formula, case, functional, remark, result
Zn_Al near the a-Al2O3/a-In3GaZn2O8 interface, "layer: amorphous Al2O3, distance from interface 1: 0.3 Å, bonded atoms: 4 O", HSE, one site in one model; this method missed its lab check, "trap energy E_T − E_V for the 0/-1 transition, with respect to the a-In3GaZn2O8 valence band 1.00 eV; E_C − E_t (0/-1, a-In3GaZn2O8) 1.26 eV; trap energy E_T − E_V for the 0/-1 transition, with respect to the a-Al2O3 valence band 0.84 eV; E_C − E_t (0/-1, a-Al2O3) 4.60 eV"
clean Ni(111), "ordered monolayer of the alkyne C20H38 (R-C≡CH → RCC* + ½ H2, R = octadecyl), molecular coverage 3.85 nm⁻², 1 per periodic cell", rev-vdW-DF2, this kind of calculation missed its lab check; such changes were mostly too negative, ΔWF upon coating -1.41 eV
CH2C(CH2)NCHC on Si-terminated NiSi2(111) with 15.6 preadsorbed Si atoms per nm², surface cell area 1.15 nm², rev-vdW-DF2, the surface itself rearranges, net QTAIM charge on the adsorbate -2.65 e; ΔΦ_ads -0.43 eV; highest harmonic vibrational frequency of the adsorbate 3044 cm^-1
the aqueous cleavage of the Si-O bond of Si(OSiH3)(CH3)2-OSiH3 (a cluster model of a low-k organosilicate) by HF with HCl, "3 further explicit waters, etchant at 1 mol/L, its parts already together, associative path", ωB97M-V/SMD//B3LYP-D4, this method missed its lab check, Δ‡G at 25 °C (greatest increase from the reactants or any preceding local minimum) 76.5 kJ mol⁻¹; log10 of the Eyring rate constant per bond (s⁻¹) at 25 °C and 1 M preassociated etchant -0.6